DFT (r2SCAN) predicts that the heterophase boundary joining fcc Rh(111) to C49-structured ZrSi2(001) (stacking from bottom to top, 17:4 coincidence cell, strain ≤ 2.2%, close-packed rows rotated by 11° from one crystal to the next) (remark: an idealized interface) has an interface interlayer spacing, Rh below, ZrSi2 above of 1.98 Å, a closest Rh–Si contact across the lower Rh/upper ZrSi2 interface of 2.25 Å and a closest Rh–Zr contact across the lower Rh/upper ZrSi2 interface of 2.45 Å.
DFT (r2SCAN) gives the N-terminated rock-salt TaN(111) / MnP-type NiSi(010) junction (listed from the bottom up, matched at 10:3 surface cells, strained by up to 1.7%, each crystal's close-packed rows turned from the last one's by 7°) (remark: an idealized interface) an interlayer spacing (between the lower TaN and the upper NiSi) of 1.72 Å, a shortest N–Si bond length across the TaN(bottom)/NiSi(top) interface of 1.77 Å, a shortest N–Ni bond length across the TaN(bottom)/NiSi(top) interface of 1.90 Å, a shortest Ta–Si bond length across the TaN(bottom)/NiSi(top) interface of 2.90 Å and a shortest Ta–Ni bond length across the TaN(bottom)/NiSi(top) interface of 2.95 Å.
DFT (r2SCAN) predicts that the fcc Cu(111) / Pmmn Cu3Al(100) junction (listed from the bottom up, matched at 4:1 surface cells, strained by up to 1.1%, close-packed rows parallel) (remark: an idealized interface) has an interface interlayer spacing, Cu below, Cu3Al above of 2.08 Å, a closest Cu–Al contact across the lower Cu/upper Cu3Al interface of 2.56 Å and a shortest Cu-Cu distance (between the lower Cu and the upper Cu3Al) of 2.54 Å.
DFT (r2SCAN) gives the bcc V(110) / bcc Mo(110) junction (listed bottom to top, strain ≤ 2.8%, close-packed rows parallel) (remark: an idealized interface) an interfacial separation between the underlying V and the overlying Mo of 2.15 Å and a closest V–Mo contact between the vanadium below and the molybdenum above of 2.64 Å.
DFT (r2SCAN) gives the Ru2Al3(110) (Os2Al3-type) / TaN(111) (rock-salt, 7 atomic layers, Ta-terminated) / Ru2Al3(110) (Os2Al3-type) stack (films in order from the bottom, supercell of 4/15/4 surface cells, strained ≤ 3.2% to match, close-packed rows of each film at 11° then 11° to those of the film below) (remark: an idealized interface) an interlayer spacing at the TaN/top Ru2Al3 interface of 2.34 Å, a min. N-Al interatomic distance, TaN/Ru2Al3 (top interface) of 3.69 Å, a min. N-Ru interatomic distance, TaN/Ru2Al3 (top interface) of 3.47 Å, a min. Ta-Al interatomic distance, TaN/Ru2Al3 (top interface) of 2.59 Å and a min. Ta-Ru interatomic distance, TaN/Ru2Al3 (top interface) of 2.48 Å.
DFT (r2SCAN) predicts that the MoSi2–TaN–MoSi2 sandwich (electrodes: C11b (110), interlayer: Ta-terminated NaCl-structure (111), 11 atomic planes) (films in order from the bottom, supercell of 3/7/3 surface cells, strained ≤ 3.3% to match, close-packed rows of each film at 19° then 19° to those of the film below) (remark: an idealized interface; a lower structure may exist) has an interlayer separation d (lower MoSi2/TaN) of 2.33 Å, a min. Si-N interatomic distance, MoSi2/TaN (bottom interface) of 3.66 Å, a min. Si-Ta interatomic distance, MoSi2/TaN (bottom interface) of 2.48 Å, a min. Mo-N interatomic distance, MoSi2/TaN (bottom interface) of 3.73 Å and a min. Mo-Ta interatomic distance, MoSi2/TaN (bottom interface) of 2.66 Å.
DFT (r2SCAN) gives the bcc Mo(110) / 4 atomic planes of fcc Al(111) / bcc Mo(110) junction (listed bottom to top, strain ≤ 2.8%, close-packed rows parallel) (remark: an idealized interface; a layer is distorted or partly rebuilt) an interlayer distance between the lower Mo and Al of 2.14 Å and a minimum Mo–Al separation between Al and the underlying Mo of 2.63 Å.
DFT (r2SCAN) gives the bcc W(110) / Mo-terminated A15 Mo3Si(001) junction (stacking from bottom to top, 20:6 coincidence cell, strain ≤ 1.7%, close-packed rows rotated by 10° from one crystal to the next) (remark: an idealized interface; a lower structure may exist) an interface interlayer spacing, W below, Mo3Si above of 0.25 Å, a closest W–Si contact across the lower W/upper Mo3Si interface of 2.55 Å and a closest W–Mo contact across the lower W/upper Mo3Si interface of 2.55 Å.